[r2SCAN] Ge2Ru3O10 [P2_1/c]: average volume per atom = 12.4 Å^3/atom
[G0W0@r2SCAN (with r2SCAN's spin-orbit coupling added)] delafossite AlAuO2 [R-3m]: calculated minimum direct band gap (G0W0+SOC) = 2.51 eV, calculated energy of the minimum direct gap above E_g in G₀W₀ with SO coupling = 0.82 eV
[r2SCAN+U] FeBiO4 [Pmc2_1]: density = 6.90 g cm⁻³, decomposition energy (negative if stable) = 121 meV/atom
[r2SCAN] LaIn5B6O18 [P-3]: average volume per atom = 11.0 Å^3/atom
[r2SCAN+rVV10] Mo16Ta18BaAs4 [P4/mmm]: E_f = -0.30 eV atom⁻¹
[HSE06] IrPr3Te4 [Cc] (remark: 4f levels left out): calculated VBM–CBM gap = 0.91 eV
[r2SCAN] V2Ta2La3SrO12 [P1]: average volume per atom = 12.8 Å^3/atom
[HSE06] Nb2MgO4 [Pbcn]: calculated VBM–CBM gap = 2.22 eV